When a Ga dangling bond with three N back-bonds and added NH₂ near the SiO₂ interface on the polar faces of GaN (0.6 Å deep in GaN, interface 1, Ga-face (0001) GaN/SiO₂) is calculated with TASK (remark: one site in one model; a metastable level in HSE06; a lower structure may be missing; the passivant also bonds to other atoms; its depth differs with its charge; the same calculation in HSE06 missed its lab check), the (+2/+1) charge transition level above the VBM of GaN is 0.20 eV.
When the reaction Ru(C6H6)(tmm)* → Ru(CH2C(CH)CH2)(C6H6)* + H* on Ru(0001) precovered with 7.5 NH per nm² (1.59 nm² cell, tmm: trimethylenemethane) is calculated with harmonic transition-state theory on optB88-vdW//rev-vdW-DF2 (remark: the same calculation in rev-vdW-DF2 missed its lab check on clean surfaces' barriers; the layer has a lower arrangement that the search missed; any barrier to entering the layer is left out; may be too fast, as any rise to the separated fragments isn't counted), the log10 γ (reaction probability per gas-phase collision with the surface, no blocking by the layer, 300 °C) is -2.7.
When the aqueous cleavage of the Si-Si bond of SiH(OSiH3)2-SiH3 (a cluster model of silicon's native oxide) by OH⁻ with N(CH3)4⁺ (3 further explicit waters, etchant at 1 mol/L, its parts already together, associative path) is calculated with ωB97M-V/C-PCM//B3LYP-D4 (remark: this method missed its lab check), the G_rel of the product complex (25 °C, reference: infinitely separated reactants) is -136.6 kJ mol⁻¹.
We ran r²SCAN on r²SCAN+rVV10 geometries on a Cl atom (bonded to B; accepting an H bond from O; one of 2 alike) of intact adsorbed BCl3 on hydroxyl-covered monoclinic HfO₂(001) with a bridging OH density of 7.6 × 10¹⁴ cm⁻² (0.95 nm⁻² coverage) and found that its ground-state q_Bader(Cl) is -0.71 e, its Bader charge on core-ionised Cl, counting the hole's positive charge is 0.03 e and its core-hole-induced increase in the adsorbate's Bader electron count (overestimates CT) is 0.16.
When a neutral Se atom on Ge's site in H-covered Ge(111) (1.25 nm² cell) is calculated with HSE06-D3(BJ)//r²SCAN+rVV10 (remark: r2SCAN+rVV10 missed its lab check), the surface segregation energy relative to the eighth atomic layer (negative when favoured) is -0.77 eV, the energy change on moving the substituent from the eighth atomic layer to the fourth (negative if favourable) is 0.02 eV and the segregation energy from layer 8 to the surface layer, with the site's H released as ½ H₂ gas (negative if favorable) is -1.39 eV.
When a complex of a substitutional Ti impurity at the Zr site and a native O interstitial in baddeleyite (zirconia) (charge +1, spin 1/2, about C1 symmetry, nucleus: Zr with 8 O at 2.10 to 2.37 Å, 2.2 Å from the atom with the most spin) is calculated with PBEsol on HSE06 geometries, the ⁹¹Zr quadrupole coupling constant CQ is -36.9 MHz and the Voronoi atomic spin population ρ is -0.010 electrons.
We ran HSE06 on r²SCAN geometries on an O atom (bonded to 4 In at 2.14 to 2.30 Å) in amorphous In-Ga-Zn oxide (In:Ga:Zn = 2:1:3) (defect-free, quenched sample 4) (remark: such values missed their lab check; a learned potential made the glass) and found that its ¹⁷O quadrupole coupling constant (C_Q) is 2.38 MHz.
We ran harmonic transition-state theory on r²SCAN+rVV10//rev-vdW-DF2 on the dissociation of TaF₅* into TaF₄* and F* on the Si-terminated TaSi₂(101̄2) surface precovered with 15.7 Si atoms/nm² (surface cell area 1.53 nm²) (remark: the same calculation in rev-vdW-DF2 missed its lab check on clean surfaces' barriers; the surface itself rearranges; the layer rearranges into a lower form than its reference; an adsorbed state may be short-lived; the layer has a lower arrangement that the search missed; the layer is metastable) and found that its log10 kf(200 °C) in s⁻¹ is 11.1, its log10 kf(300 °C) in s⁻¹ is 11.3 and its log10 kf(400 °C) in s⁻¹ is 11.5.